Calculated properties

According to SCAN+rVV10, the (100) surface of SrIr2Si2 (space group P4/nmm) (8.3 Å film) (remark: doubtful: it includes the strain energy of another functional's geometry) has a surface energy σ of 1.71 J m-2. At the PET-OMat-S (machine-learned potential) level, CuRh₃(100) (space group I4/mmm) (5.6 Å film) shows a surface energy σ of 2.07 J m-2. According to HSE12, B₆HfSc₂(101̄0) (space group P6/mmm) (4.7 Å film) (remark: doubtful: it includes the strain energy of another functional's geometry) has a surface energy σ of 3.27 J m-2. According to hybrid DFT (HSE06), AgAl₃Ni₂(112̄0) (space group P3m1) (8.3 Å film) (remark: doubtful: it includes the strain energy of another functional's geometry) has a surface energy σ of 1.38 J m-2. At the DFT (r2SCAN) level, InNiTiZn(110) (space group F4̄3m) (6.6 Å film) shows a surface energy σ of 1.25 J m-2. According to hybrid DFT (HSE06), Al₃Pd(100) (space group Pnma) (16.8 Å film) (remark: doubtful: it includes the strain energy of another functional's geometry) has a surface energy σ of 1.53 J m-2. At the hybrid DFT (HSE06) level, BaKSb(110) (space group F4̄3m) (11.5 Å film) shows a surface energy σ of 0.34 J m-2. According to r2SCAN+rVV10, double perovskite MnNiO₆Sc₂(010) (8.0 Å film) (remark: not the ground state; doubtful: it includes the strain energy of another functional's geometry) has a surface energy σ of 1.99 J m-2. According to DFT (LDA), the (001) surface of YNiGe2 (space group Cmcm) (4.1 Å film) (remark: doubtful: it includes the strain energy of another functional's geometry) has a surface energy σ of 1.48 J m-2. According to MACE-MPA-0 (machine-learned potential), the (001) surface of KSbF6 (space group Fm-3m) (4.5 Å film) has a surface energy σ of 0.16 J m-2. At the HSEsol level, CoSiSr(100) (space group P4/nmm) (3.9 Å film) (remark: doubtful: it includes the strain energy of another functional's geometry) shows a surface energy σ of 1.22 J m-2. At the hybrid DFT (HSE06) level, AgAuPdY(100) (space group I4̄m2) (4.2 Å film) (remark: doubtful: it includes the strain energy of another functional's geometry) shows a surface energy σ of 1.04 J m-2. According to DFT (r2SCAN), the (001) surface of CaNi4Si2 (space group P42/mnm) (7.2 Å film) has a surface energy σ of 1.96 J m-2. According to hybrid DFT (HSE06), the (100) surface of LaRhPdIn2 (space group P4/nmm) (6.8 Å film) (remark: doubtful: it includes the strain energy of another functional's geometry) has a surface energy σ of 1.04 J m-2. According to DFT (r2SCAN), Cl₃IPdRb₂(110) (space group Amm2) (10.3 Å film) has a surface energy σ of 0.19 J m-2. According to MACE-MPA-0 (machine-learned potential), the (11-20) surface of AlTiSiN (space group P63mc) (7.1 Å film) (remark: doubtful: the cells may differ in a second way, such as a distortion that only some of them made, so their differences needn't come from the stated change) has a surface energy σ of 0.94 J m-2. At the hybrid DFT (HSE06) level, the (10-10) surface of Sc6WSb2 (space group P-62m) (13.1 Å film) (remark: doubtful: it includes the strain energy of another functional's geometry) shows a surface energy σ of 1.00 J m-2. At the DFT (r2SCAN) level, yttrium pentaphosphide(001) (space group P2₁/m) (5.2 Å film) shows a surface energy σ of 1.02 J m-2. According to DFT-PBEsol, BiMoO₄(010) (space group Pnc2) (5.4 Å film) (remark: doubtful) has a surface energy σ of 0.39 J m-2. According to DFT (r2SCAN), IrNiSi(001) (space group P4/nmm) (11.9 Å film) has a surface energy σ of 2.36 J m-2. According to PET-OMAD-S (machine-learned potential), the (010) surface of Ca2YAu3 (space group Cmmm) (7.6 Å film) has a surface energy σ of 0.60 J m-2. According to PET-MAD-S 1.6 (machine-learned potential), Al₃Ca₂Ir₂(100) (space group C2/m) (9.4 Å film) has a surface energy σ of 1.40 J m-2. At the hybrid DFT (HSE06) level, AgPd₂Sr₂(100) (space group P4/mbm) (7.4 Å film) (remark: doubtful: it includes the strain energy of another functional's geometry) shows a surface energy σ of 0.67 J m-2. At the SevenNet-l3i5 (machine-learned potential) level, Cu₂HfSc₃(110) (space group P4mm) (9.0 Å film) shows a surface energy σ of 0.98 J m-2.